Calculated properties

At the LAK with a full core hole on r²SCAN geometries level, a random O atom in amorphous In-Ga-O with In:Ga = 1:5 (free of defects) (remark: such values missed their lab check; a learned potential made the glass) shows a centroid of the O K-edge absorption (over 528 to 548 eV, with 1 eV broadening, calibrated to ZnO's measured peak, mean over 64 sites) of 538.82 eV, a centroid of the O K-edge absorption (over 528 to 548 eV, with 1 eV broadening, calibrated to ZnO's measured peak, lowest of 64 sites) of 538.21 eV, a centroid of the O K-edge absorption (over 528 to 548 eV, with 1 eV broadening, calibrated to ZnO's measured peak, highest of 64 sites) of 539.71 eV, a scatter (1σ) of the centroid of the O K-edge absorption (over 64 sites) of 0.28 eV, a centroid of the O K-edge absorption (over 528 to 548 eV, with 1 eV broadening, calibrated to ZnO's measured peak, mean over the 37 sites where it's bonded to 3 Ga) of 538.93 eV and a centroid of the O K-edge absorption (over 528 to 548 eV, with 1 eV broadening, calibrated to ZnO's measured peak, mean over the 21 sites where it's bonded to 1 In and 2 Ga) of 538.65 eV.

At the r²SCAN with a full core hole level, the O atom (of those within 4 Å) whose 1s level changes most at an O vacancy (charge 0) in amorphous In-Zn-O with In:Zn = 1:2 (remark: such values missed their lab check; a learned potential made the glass; some sites may ionize in a larger cell; some sites aren't minima in HSE06; some sites include a lasting rearrangement of the glass) shows a centroid of the O K-edge absorption (over 528 to 548 eV, with 1 eV broadening, calibrated to ZnO's measured peak, mean over the 3 sites where it's bonded to 1 In and 2 Zn) of 538.52 eV, a centroid of the O K-edge absorption (over 528 to 548 eV, with 1 eV broadening, calibrated to ZnO's measured peak, mean over the 9 sites where it's bonded to 1 In and 3 Zn) of 538.51 eV, a shift of the onset of the O K-edge absorption (relative to the same atom without the defect, mean over 26 sites) of -0.27 eV, a shift of the onset of the O K-edge absorption (relative to the same atom without the defect, lowest of 26 sites) of -0.79 eV, a shift of the onset of the O K-edge absorption (relative to the same atom without the defect, highest of 26 sites) of 0.41 eV and a scatter (1σ) of the shift of the onset of the O K-edge absorption (over 26 sites) of 0.25 eV.